DFT results

α-Al₂O₃, copper interstitial complexed with nitrogen replacing oxygen (Cuᵢ–N_O), charge +1, spin 1/2, about C1 symmetry, nucleus: Cu with 1 N at 1.90 Å, 5 O at 1.96 to 2.05 Å and 2 Al at 2.22 to 2.25 Å, part of the defect and with the most spin
functional: DD-PBE0 on HSE06 geometries
remark: not checked against measurements
quadrupole coupling eQVzz/h of ⁶³Cu: -100 MHz